With r2SCAN+D3(BJ), we obtain for thortveitite-type Ca2As2O7 (C2/m) a computed largest energy gap near the Fermi level of 4.517 eV and a computed HOMO-LUMO energy gap ΔEHL of 4.517 eV. With HSE06, we obtain for neutral Xeᵢ in cubic Cs₂MgFeC₆N₆ (No. 225) (32-site supercell) a computed largest energy gap near the Fermi level of 5.241 eV and a computed HOMO-LUMO energy gap ΔEHL of 5.241 eV. With PBE0, we obtain for rhombohedral Cd₄Zn₃S₅Te₂ (No. 160) a computed largest energy gap near the Fermi level of 1.170 eV and a computed HOMO-LUMO energy gap ΔEHL of 1.170 eV. Calculations on neutral Fᵢ in triclinic KHSe₃ (No. 2) (30-site supercell) with LDA yield a computed largest energy gap near the Fermi level of 0.716 eV and a computed HOMO-LUMO energy gap ΔEHL of 0.000 eV. Calculations on neutral Si_{C} (next to 4 Si) in tetragonal TiSi₄C₅ (No. 82) (40-site supercell) with HSE06 yield a computed largest energy gap near the Fermi level of 1.771 eV and a computed HOMO-LUMO energy gap ΔEHL of 1.771 eV. With RS-DDH, we obtain for neutral Va_{In} (site 4 of 4) in monoclinic In₄Al₄P₃As₅ (No. 8) (32-site supercell) (remark: doubtful: the moment doesn't fit the electron count, so bands are partly filled on this k-mesh) a computed largest energy gap near the Fermi level of 0.827 eV, a computed HOMO-LUMO energy gap ΔEHL of 0.000 eV, a net spin magnetization integrated over the cell of 1.5 μB and a largest local spin magnetic moment μ_spin of 0.390 μB. With SOGGA11, we obtain for neutral Va_{Cs} in cubic Cs₂NaAsBr₆ (No. 225) (30-site supercell) a computed largest energy gap near the Fermi level of 2.773 eV and a computed HOMO-LUMO energy gap ΔEHL of 0.000 eV. Calculations on Zn substituting for As in a sheet of AsP (1 in 16) with HSE06 (remark: doubtful: a missing or small moment may come from starting with too little spin, or none) yield a computed largest energy gap near the Fermi level of 1.837 eV and a computed HOMO-LUMO energy gap ΔEHL of 0.000 eV.